Calculated properties

| Compound | Space group | Method | Formation energy per atom [eV/atom] |
|---|---|---|---|
| Mg3Sc4Cu | P4/mmm | SOGGA11 | -0.1 |
| GaAlPN | Pmm2 | PET-MAD-S 1.6 (machine-learned potential) | -0.6 |
| RbLiPdF6 | P312, no. 149 | SevenNet-0 (machine-learned potential) | -2.1 |
| V2Pt | Fmmm, no. 69 | r2SCAN+rVV10 | -0.4 |
| ZrSnSe2Te2 | P3m1, no. 156 | vdW-DF2 | -0.6 |
| Ta2NbGe6 | C222, no. 21 | r2SCAN+rVV10 | -0.3 |
| ReRh2 | Immm, no. 71 | r2SCAN+SOC | -0.1 |
| GdZn2Al2 | I4/mmm, no. 139 | PET-OMat-S (machine-learned potential) | -0.4 |